First-principles data

Task: estimate the OFR2 result for WMn2AlB4 (Pmmm) (on the lattice of CrMn2AlB4).
Answer: computed band gap 0.00 eV

Task: estimate the LAK result for monoclinic PbZn₄S₂Te₃ (Cm) (remark: doubtful: it includes the strain energy of another functional's geometry).
Answer: formation energy -0.67 eV/atom